Simulation summary

Within r2SCAN meta-GGA, BeCuScP₂ (P3m1, No. 156) is found to have a reflectance at 450 nm of 39 %, a reflectance at 550 nm of 44 %, a reflectance at 633 nm of 46 % and a reflectance at 650 nm of 46 %.
Within r2SCAN + SOC, CeAgKCl₆ (P-31c, No. 163) is found to have a spin splitting of the valence band of 0.00 meV, a valence-band spin-splitting constant of 0.00 eV Å, a conduction-band spin splitting Δc of 0.00 meV and a spin-splitting coefficient αCB of 0.00 eV Å.
Within r2SCAN+rVV10, AgTe₂ (Pnnm, No. 58) is found to have a ⟨ε2^inter⟩ (800–2500 nm) of 11.
Within r2SCAN meta-GGA, VScBa₂O₆ (Fm-3m, No. 225) is found to have a me* (DOS) of 3.0 m_e, a Nc at 300 K of 1.3e+20 per cm³, an E_CB2 − E_CB1 of 0.51 eV, a hole effective mass of 2.1 m_e, a density of states effective mass of holes of 7.0 m_e and a Nv at 300 K of 4.7e+20 per cm³.